Computed values

[scalar-relativistic r2SCAN] Ca + Ta system (two neutral atoms in free space), lowest electronic state identified: highest occupied orbital energy (0.3 Å apart) = -5.81 eV, highest occupied orbital energy (0.35 Å apart) = -5.60 eV, highest occupied orbital energy (0.4 Å apart) = -5.21 eV, highest occupied orbital energy (0.45 Å apart) = -5.17 eV, highest occupied orbital energy (0.5 Å apart) = -5.23 eV, highest occupied orbital energy (0.6 Å apart) = -5.46 eV
[B2GP-PLYP-D3(BJ)//ωB97X-D3(BJ)] reaction TaCl2I(g) + e⁻ → TaCl2⁺(g) + I⁻(g) + e⁻ (remark: not checked against measurements; a ground state's spin is unsure): thermochemical threshold energy at 0 K = 8.23 eV
[DFT-r2SCAN] BN (boron nitride) (space group F-43m), under (111)[1-10] shear, all other stress components relaxed: stiffness of the softest long-wavelength acoustic wave (at 28% shear strain) = 80.2 GPa
[HSE06 ΔSCF on r2SCAN geometries] ordered Hf0.5Zr0.5O2 (space group Pc), Si-O pair (Si(Hf)–O(i)), polar orthorhombic phase, Hf and Zr in alternate (001) planes, charge 0, atom: Si with 6 O at 1.74 to 1.89 Å, part of the defect (remark: such values missed their lab check; the frozen core may make Si's shifts 10 to 20% too large): core-level Si 2p binding-energy shift (relative to Si on Hf's site at charge 0) = -0.19 eV
[DFT-r2SCAN] the Σ31 (651)[-111] symmetric tilt grain boundary in bcc Fe (remark: this method missed its lab check; r2SCAN probably overstates its magnetism; may depend on the cell's size): grain boundary energy = 1.105 J/m², excess volume per area = 0.14 Å
[LAK on r2SCAN geometries] low-density amorphous InGaZnO4 (5.53 g/cm³), Zn atom (neighbours O at 1.94, 2.00 and 2.03 Å; nearest metal Zn at 2.74 Å; 2.17 Å from the defect) at an O vacancy holding one H (charge 0; as H on metal; the missing O was bonded to 3 In and 1 Zn; nearest metals In at 1.8 Å, Zn at 2.2 Å, In at 2.5 Å, In at 2.7 Å and In at 2.8 Å) (remark: a learned potential made the glass; it may ionize in a larger cell; this form is never the stable one in HSE06): net s spin on the atom (in its PAW sphere) = 0.057 electrons, net p spin on the atom (in its PAW sphere) = 0.056 electrons, net d spin on the atom (in its PAW sphere) = 0.012 electrons
[B3LYP-D4/C-PCM with no outer waters] aqueous [Fe(H2O)6]³⁺, octahedral, sextet: highest harmonic wavenumber = 3788 cm-1
[binary-encounter-Bethe (BEB) theory on Hartree-Fock orbitals with an ωB97M-V threshold] gaseous AlMe(NH2)2, name: diamido(methyl)aluminium (remark: not checked against measurements): electron-impact ionization rate coefficient (Maxwellian electrons, kT = 2 eV) = 3e-16 m³/s, electron-impact ionization rate coefficient (Maxwellian electrons, kT = 3 eV) = 2.4e-15 m³/s, electron-impact ionization rate coefficient (Maxwellian electrons, kT = 5 eV) = 1.5e-14 m³/s, electron-impact ionization rate coefficient (Maxwellian electrons, kT = 10 eV) = 7.8e-14 m³/s
[r2SCAN+rVV10] OH-terminated α-cristobalite SiO2(101), 4.9 single SiOH/nm², reaction O-Hf(C5H5)(NMe2)(OH)* + H2O → O-Hf(C5H5)(OH)2* + HNMe2 (co-reactant's ligand exchange; following O-H* + HfCp(NMe2)3 → O-Hf(C5H5)(NMe2)2* + HNMe2 and then O-Hf(C5H5)(NMe2)2* + H2O → O-Hf(C5H5)(NMe2)(OH)* + HNMe2; the grafted Hf is bonded to one O of the surface), slab model with a 1.63 nm² lateral cell: zero-point correction to the activation barrier (from the adsorbed state) = -0.03 eV, zero-point correction to the transition-state energy (relative to the separated reactants) = 0.10 eV, zero-point correction to the adsorption energy before reaction = 0.13 eV, zero-point correction to the reaction energy (from the separated reactants to the separated products) = 0.08 eV
[DFT-r2SCAN] CoSi (cobalt monosilicide) (space group P213), Ta-on-Co substitution (Ta(Co)) (remark: not checked against measurements; it's magnetic in only some functionals): formation energy relative to that of Ta's most stable site (extreme Co-rich limit, where a native defect costs no energy) = 3.20 eV, formation energy relative to that of Ta's most stable site (extreme Si-rich limit, where a native defect costs no energy) = 0.00 eV, formation energy relative to that of Ta's most stable site (chemical potentials midway between their two extremes) = 1.52 eV
[r2SCAN+rVV10 on rescaled r2SCAN geometries] Ti2N (dititanium nitride) (space group P42/mnm), H diffusing interstitially (remark: not checked against measurements): migration barrier for diffusion along [001] (without zero-point energy) = 0.07 eV, migration barrier for diffusion along [001] (with zero-point energy from r2SCAN) = 0.01 eV
[rev-vdW-DF2] C2 dissociation (C2* → 2 C*) on the mixed Al/Sc termination of Al3Sc(111) (remark: not checked against measurements; the surface itself rearranges; an adsorbed atom has sunk below the surface): reaction energy (each species adsorbed separately) = -0.54 eV
[optB88-vdW//r2SCAN+rVV10] clean (0001) surface of ruthenium, reaction RuO4 → RuO3* + O* at a full inhibitor layer of benzotriazole (bound by benzotriazole → C6H5N3*; 1.9 per nm²), less one molecule per cell,, 1.57 nm² of surface per supercell (remark: not checked against measurements; its electronic state is in doubt): reaction energy (from the separated reactants to the adsorbed products) = -4.57 eV
[DD-PBE0] oxygen vacancy (V_O) in amorphous indium gallium oxide with In:Ga = 1:5, number of atoms: 180, sample index: 1 (remark: a learned potential made the glass; not checked against measurements): long-range migration barrier from the deepest site (charge +2) = 1.70 eV
[HSE06 on r2SCAN geometries] amorphous multicomponent oxide with In, Ga and Zn cations in a mole ratio of 4:2:3, O atom (bonded to 3 In and 1 Zn; 3.89 Å from the defect) at an O vacancy holding one H (charge +1; as H on metal; the missing O was bonded to 3 In and 1 Zn; nearest metals In at 2.1 Å, In at 2.3 Å, Zn at 2.4 Å, In at 2.7 Å and Zn at 3.1 Å) (remark: such values missed their lab check; a learned potential made the glass): quadrupole coupling C_Q of ¹⁷O = -1.17 MHz
[LAK on r2SCAN geometries] amorphous In-Ga oxide (In:Ga = 1:1), O atom (neighbours Ga at 1.89 Å (which has 4 O), Ga at 1.91 Å (3 O), Ga at 2.02 Å (5 O); 3.48 Å from the defect) at an O vacancy (charge +1; the missing O was bonded to 3 Ga; nearest metals Ga at 2.0 Å, Ga at 2.0 Å, Ga at 2.4 Å, In at 3.4 Å and Ga at 3.7 Å) (remark: a learned potential made the glass; it may ionize in a larger cell; this form is never the stable one in HSE06): net s spin on the atom (in its PAW sphere) = 0.006 electrons, net p spin on the atom (in its PAW sphere) = 0.042 electrons